formula; case; method; remark; principal ²⁷Al hyperfine coupling of smallest magnitude [MHz]; principal ²⁷Al hyperfine coupling of second-largest magnitude [MHz]; largest-magnitude principal value of the ²⁷Al hyperfine tensor [MHz]
wurtzite aluminium nitride; Hf_Al–S_N pair, charge 0, spin 1, about C3v symmetry, nucleus: Al with 4 N at 1.84 to 1.91 Å, 3.2 Å from the atom with the most spin, mean of 6 alike; DFT-HSE06; the isotropic part lacks core polarization; 1.16; 2.45; 3.59